According to r2SCAN, Ir8Pd3Hg3CdGa9 in Pmm2 has a computed band gap of 0.0 eV.
When PbCrO4 (P21/c) is measured, the band gap is 2.3 eV. At the r2SCAN+U level, PbCrO4 in I41/a shows a computed band gap of 1.9 eV.
At the HSE06 level, Cu2Mo4O13 in P-1 shows a computed band gap of 1.4 eV.
At the HSE06 level, FeBeSi in I4mm shows a computed band gap of 1.5 eV.
At the r2SCAN level, Al2Si6C7O in Pmc21 shows a computed band gap of 2.8 eV.
According to HSE06, Hf(CN2)2 in Pbcn has a computed band gap of 3.9 eV.
According to r2SCAN, TlYW2O8 in I-4 has a computed band gap of 2.2 eV.
According to HSE06, Cs2Cd3TeS3 in Pna21 has a computed band gap of 2.8 eV.
According to r2SCAN, NdCoGa in Pnma (remark: 4f levels left out) has a computed band gap of 0.0 eV.
According to HSE06+D3, AlSI in Pca21 has a computed band gap of 4.0 eV.
According to HSE06, Pb2HfO6 in Pbcn has a computed band gap of 2.2 eV.
According to HSE06, titanite-type CaAlTaO5 has a computed band gap of 5.6 eV.